DFT results

| formula | symmetry | case | functional | remark | result |
|---|---|---|---|---|---|
| InGaZnO4 (amorphous) | - | O atom (bonded to 1 In, 1 Ga and 1 Zn; 2.84 Å from the defect) at an O vacancy (charge 0; the missing O was bonded to 2 In and 1 Ga; nearest metals In at 1.9 Å, In at 1.9 Å, Ga at 3.0 Å, In at 3.1 Å and Ga at 3.5 Å) | HSE06 on r2SCAN geometries | such values missed their lab check; a learned potential made the glass | ¹⁷O quadrupolar coupling constant C_Q 5.20 MHz |
| ZrMoP | P-62m | crystal structure from r2SCAN | HSE06 + Boltzmann transport with a constant mean free path | not checked against measurements | transverse orbital magnetoresistance Δρ/ρ at Bλ = 100 T nm (averaged over three axes) 2.8 %; transverse orbital magnetoresistance Δρ/ρ at Bλ = 1000 T nm (averaged over three axes) 72 %; longitudinal orbital magnetoresistance Δρ/ρ at Bℓ = 100 T nm, averaged over three axes 1.7 %; longitudinal orbital magnetoresistance Δρ/ρ at Bℓ = 1000 T nm, averaged over three axes 33 % |
| amorphous In-Ga-Zn-O (In:Ga:Zn = 5:1:3) | - | In atom (neighbours O at 2.10, 2.12, 2.13, 2.13 and 2.17 Å; nearest metal Zn at 2.94 Å; 2.32 Å from the defect) at an O vacancy (charge +2; the missing O was bonded to 2 In, 1 Ga and 1 Zn; nearest metals In at 2.3 Å, In at 2.3 Å, Zn at 2.5 Å, Ga at 2.9 Å and In at 3.3 Å) | HSE06 ΔSCF on r2SCAN geometries | not checked against measurements; a learned potential made the glass; the structure isn't a minimum in HSE06; includes a lasting rearrangement of the glass; without the cell's charged background, about 0.2 eV higher per unit of positive charge | In 3d core-level binding energy shift relative to the In average in the defect-free film 0.36 eV |
| bare Ru(0001) | - | (1-ethyl-1,4-cyclohexadiene)(ethylbenzene)ruthenium adsorbed on a full inhibitor layer of butanethiol (bound by BuSH → C4H9S* + ½ H2; 5.7 per nm²), less one molecule per cell,, 1.57 nm² cell | transition-state theory on rev-vdW-DF2//r2SCAN+rVV10 | not checked against measurements; with estimated vibrations | log10 of the molecular desorption rate constant in s⁻¹ at 150 °C 11.9 |
| Ir | - | migration of the Au_Ir–V_Ir pair, path: the lowest for long-range travel | DFT-r2SCAN | the same calculation in PBEsol missed its lab check | ΔP_min, lowest principal value of the transition-state elastic dipole tensor less the orientational average of the ground-state one (P > 0 for expansion) -1.9 eV; intermediate principal value of the saddle-point elastic dipole tensor relative to the orientation-averaged ground state (positive = expansive) 6.9 eV; max. principal value of the migration dipole tensor, transition state minus orientational average of the ground state (> 0 for expansion) 20.4 eV |
| bare Si(001)-(2×1) surface, biaxial strain −1.5% | - | reaction SiH3CH3(g) → SiH2CH3* + H* (dissociative adsorption) at the two atoms of one dimer (bare Si and bare Si), surface cell area 2.29 nm² | RPBE//r2SCAN+rVV10 | not checked against measurements | adsorption energy of the reactant before it reacts (negative values mean binding) -0.05 eV; reaction energy from separated reactants to product -1.61 eV |
| Si dangling bond (backed by three O) near the interface of SiO2 on Si(001) under 1.5% biaxial compression | - | 3.3 Å from interface 2 on the amorphous SiO2 side, E_F at the valence-band top of Si, relative to molecular H2 | DFT-r2SCAN | one site in one model; not checked against measurements | E_f from the H-passivated site, q = +1 2.25 eV; E_f from the H-passivated site, q = 0 1.87 eV; E_f from the H-passivated site, q = -1 3.31 eV |
| wurtzite AlN with 16.7% Mg and 16.7% Zr on the cation sublattice | - | (0001) film, equibiaxial strain -3%, one SQS realization (Al32Mg8Zr8N48), single polarization domain | DFT-PBEsol | the same calculation in r2SCAN+rVV10 missed its lab check | substrate-clamped piezoelectric constant d33,f in the out-of-plane direction 5.81 pm/V |
| CF4 on fluorinated wurtzite ZnO(10-10) with 11.9 F/nm² | - | undissociated, 0.75 molecules/nm² | r2SCAN+rVV10 | the surface is metastable, as it has a lower form | net Bader charge of the adsorbate -0.01 e; VL shift upon adsorption -0.10 eV |
| fluorinated β-phase Ga2O3(010) with 11.6 F per square nanometre | - | reaction Ga(NMe2)* + F* + HNMe2(g) → Ga(NMe2)2* + HF(g) at a top Ga atom (originally bonded to 3 F and 2 O), surface unit cell of 1.37 nm² | ωB97M-V//r2SCAN+rVV10 | not checked against measurements; a state may be metastable; the surface is metastable, as it has a lower form | energy change on ligand uptake 0.42 eV |
| SiCl2I2* on Si-terminated IrSi(011) (setting with b < a < c) | - | - | detailed balance with unit sticking on rev-vdW-DF2 | this method missed its lab check on binding energies | base-10 logarithm of the desorption rate constant in s⁻¹ at 200 °C 8.8; base-10 logarithm of the desorption rate constant in s⁻¹ at 300 °C 10.1; base-10 logarithm of the desorption rate constant in s⁻¹ at 400 °C 11.0 |
| insertion reaction GeCl4 + SiH2 → GeCl3SiH2Cl in the gas phase | - | - | ωB97X-D3(BJ) | - | Ge–Cl interatomic distance for the bond that reacts in the first reactant 2.11 Å; Mayer bond order of the reacting Ge-Cl bond in the first reactant 1.12; Ge Hirshfeld charge (first reactant) 0.42 e |
| PSG with a 1:8 P:Si atomic ratio (modeled as Si32P4O74) | - | one Xe atom, lowest-energy interstitial site of one cell, centre 3 Å from the nearest pristine host atom, shortest contact with the host Xe···O 3.25 Å | r2SCAN on r2SCAN+rVV10 geometries | not checked against measurements; the glass is a bond-switching model; bonds of the glass change; counted from a lower form of the glass | dissolution energy (referenced to the free gas, negative if favorable) 0.27 eV |
| isolated system of one neutral beryllium atom and one neutral yttrium atom | - | spin-polarized (unrestricted), lowest state found | scalar-relativistic r2SCAN | - | expectation value of the total spin-squared operator S² at r = 2.4 Å 3.81 |
| Re | P63/mmc | Al impurity | optB86b-vdW on r2SCAN geometries | the same calculation in r2SCAN missed its lab check on differences between solutes | equilibrium activation energy for diffusion by the vacancy mechanism, relative to its most stable site 4.83 eV |
| B-doped wurtzite GaN with B on 8.33% of cation sites | - | (0001) film, ε_xx = ε_yy = +1%, single SQS cell (Ga44B4N48) | r2SCAN+rVV10 | not checked against measurements | static dielectric constant in the c-plane, strain-clamped 10.10; ε_∥(0) for E ∥ c at fixed strain 10.97 |